Simulation summary

NiPd2F9 [P321] was studied in r2SCAN+U, where its 3d-projected electron count per Ni site in the occupied bands equals 8.0, its barycentre of the filled part of the Ni 3d band referenced to the valence band edge E_v equals -3.55 eV, its 4d-projected electron count per Pd site in the occupied bands equals 7.7, its barycentre of the filled part of the Pd 4d band referenced to the valence band edge E_v equals -4.04 eV, its 2p-projected electron count per F site in the occupied bands equals 5.6 and its barycentre of the filled part of the F 2p band referenced to the valence band edge E_v equals -4.36 eV. Within DFT (r2SCAN), Sc2ZrGa4 [Immm] is found to have a Bader partial charge averaged over Sc sites of 1.46 e, a Bader partial charge averaged over Zr sites of 1.45 e and a Bader partial charge averaged over Ga sites of -1.09 e. Y2PtIn [P4/mmm] was studied in DFT (r2SCAN), where its free-carrier plasma energy without interband screening equals 4.91 eV, its minimum unscreened ħω_p over polarizations equals 4.76 eV, its lowest plasmon energy ħω_pl equals 11.95 eV, its −ε′/ε″ (633 nm) equals 0.06, its solar energy absorption of an opaque layer equals 43 % and its visible light transmission (VLT) through a 10 nm film equals 30 %. V4Fe5Al [P4/mmm] was studied in DFT (r2SCAN), where its 3d-projected electron count per V site in the occupied bands equals 3.9, its E_F-referenced center of mass of the occupied V 3d partial DOS equals -2.48 eV, its 3d-projected electron count per Fe site in the occupied bands equals 6.8, its E_F-referenced center of mass of the occupied Fe 3d partial DOS equals -2.66 eV, its 3p-projected electron count per Al site in the occupied bands equals 2.5 and its E_F-referenced center of mass of the occupied Al 3p partial DOS equals -3.95 eV. Sr2ZnIn [P4/mmm] was studied in DFT (r2SCAN), where its reflectivity for light of wavelength 450 nm equals 63 %, its reflectivity for light of wavelength 550 nm equals 58 %, its reflectivity for light of wavelength 633 nm equals 59 % and its reflectivity for light of wavelength 650 nm equals 59 %. V2WRu [P4/mmm] was studied in DFT (r2SCAN), where its V 3d projected DOS at the Fermi level (states/eV per V atom) equals 0.52, its W 5d projected DOS at the Fermi level (states/eV per W atom) equals 0.30 and its Ru 4d projected DOS at the Fermi level (states/eV per Ru atom) equals 0.30. Within DFT (r2SCAN), Y4N2S3 [C2/m] is found to have a modulus of rigidity of 47.7 GPa, a tensile modulus of 120 GPa, a lateral contraction ratio ν of 0.26, a D_calc of 4.17 g/cm3, a bulk modulus under hydrostatic loading of 83.2 GPa and a universal anisotropy index (5G_V/G_R + K_V/K_R − 6) of 0.44. Within r2SCAN+rVV10, CaLaTe2 [P63/mmc] is found to have a computed VBM–CBM gap of 0.00 eV.